Computed values

InGaZnO₄ (IGZO) (space group P2/m, No. 10), Sn atom occupying a Ga lattice site adjacent to an O monovacancy, cations ordered, O site, first shell of 1 Ga + 3 In with mean distance 2.15 Å, m_tot = 0 μB at q = +3 and 1 μB at q = +2, metastable (not lowest-energy) state at q = +2
functional: HSE06
remark: one charge is never the lowest (negative U); the pair isn't bound at some charges; from an extrapolated curve; such values missed their lab check
relaxation energy (charge +2, from the geometry of charge +3): 1.19 eV